DFT results

formula & case & theory & remark & result \\
\hline
bulk solid Fe₃(CO)₉S₂ & crystalline molecular solid, P1̄ symmetry, primitive-cell Z = 2 & r2SCAN-D4//rev-vdW-DF2 & the same calculation in rev-vdW-DF2 missed its lab check on differences between like compounds; melting and decomposition are ignored; this method overstates metal-organics' vapor pressures, on average over tenfold; a very soft mode may overstate the entropy and pressure & decimal logarithm of the saturated vapour pressure in Pa at 0 °C -1.3; decimal logarithm of the saturated vapour pressure in Pa at 25 °C 0.3; decimal logarithm of the saturated vapour pressure in Pa at 50 °C 1.8; decimal logarithm of the saturated vapour pressure in Pa at 100 °C 4.0; T_sub at a vapor pressure of 1 Torr 330 K \\
solid Bi(C7H14NS2)3 (C7H14NS2 has SMILES CCCCN(CC)C(=S)[S-]) & molecular crystal, space group P-1, 2 formula units per primitive cell & r2SCAN-D4//rev-vdW-DF2 & the same calculation in rev-vdW-DF2 missed its lab check on differences between like compounds; melting and decomposition are ignored; this method overstates metal-organics' vapor pressures, on average over tenfold; a very soft mode may overstate the entropy and pressure & decimal logarithm of the saturated vapour pressure in Pa at 25 °C -17.6; decimal logarithm of the saturated vapour pressure in Pa at 350 °C 3.2; decimal logarithm of the saturated vapour pressure in Pa at 400 °C 4.6; decimal logarithm of the saturated vapour pressure in Pa at 450 °C 5.7; T_sub at a vapor pressure of 1 Torr 591 K \\